First-principles data

bare Cu(111) surface, surface Cu atom (bonded to 9 Cu, and to O of the adsorbate; 0.1 Å above the adsorbate-free surface's top heavy atom; one of 2 alike) beside the adsorbed product of the step OH* → O* + H* (earlier: OH is adsorbed alone), coverage = 1.14/nm2 by r²SCAN on r²SCAN+rVV10 geometries (remark: the product may have lower forms) => ground-state q_Bader(Cu) 0.25 e, Bader charge of Cu with the core hole (hole charge included) 0.72 e